{"compound": "a-SnZnOx (Sn:Zn = 67:33)", "method": "r2SCAN+rVV10", "remark": "a learned potential made the glass", "harmonic specific heat at 500 K [J/(g K)]": 0.468, "harmonic specific heat at 600 K [J/(g K)]": 0.483}
{"compound": "Fe0.71B0.22C0.07 amorphous alloy", "method": "DFT-r2SCAN", "remark": "a learned potential made the glass", "harmonic specific heat at 500 K [J/(g K)]": 0.541, "harmonic specific heat at 600 K [J/(g K)]": 0.553}